Calculated properties

compound, system, functional, result
intermediate species in Ge–Si bond rupture through attack of OH⁻ on GeH2(SiH3)-SiH3 (a molecular model of SiGe) in aqueous medium, "4 further explicit waters, etchant at 1 mol/L, direct path with no adduct; at this point: with the bond broken and a new group on the center", ωB97M-V/SMD//B3LYP-D4, intrinsic atomic orbital charge on the central Ge 0.64 e; intrinsic atomic orbital charge on the leaving Si -0.28 e; Ge-O Wiberg bond order (new bond) 0.71
the intermediate in the aqueous cleavage of the Ge-H bond of Ge(SiH3)3-H (a cluster model of SiGe) by OH⁻ with N(CH3)4⁺, "3 further explicit waters, etchant at 1 mol/L, its parts already together, direct path with no adduct; at this point: with the bond broken and a new group on the center", ωB97M-V/SMD//B3LYP-D4, intrinsic atomic orbital charge on the central Ge 0.30 e; intrinsic atomic orbital charge on the leaving H -0.57 e; Ge-O Wiberg bond order (new bond) 0.74